Q: What does r²SCAN0 give for Mg4Ca4Si3Ge in I4mm (+0.5% biaxial strain in the (001) plane)?
A: The computed lowest direct band-gap energy E_dir is 1.248 eV.

Q: What does r²SCAN0 give for B4BiAsSb2 in Amm2?
A: The computed lowest direct band-gap energy E_dir is 1.717 eV.